{"formula": "ordered Si0.5Ge0.5", "sg": "P-4m2", "xc": "HSE12s", "theoretical smallest direct gap [eV]": 1.063}
{"formula": "NbGaF6", "sg": "P312", "case": "(0001) plane strained biaxially by +1.6%, remaining dimensions unchanged", "xc": "rMS-RPBEl", "theoretical smallest direct gap [eV]": 4.269}